First-principles data

1. Mg23Eu6C (Fm-3m): PBE+U net magnetization 1.5 μB/atom
2. SnHgNd2O6 (P4/mmm): MS2 net magnetization 0.7 μB/atom
3. HfNiO3 (R3c): mBJ net magnetization 0.0 μB/atom
4. cobalt disulfide (CoS2) (Pa-3): AM05 net magnetization 0.3 μB/atom [measured: saturation moment per atom = 0.28 μB (ground state)]